RbSnIO6 (P6322) by DFT-r2SCAN => effective mass of electrons 0.61 mₑ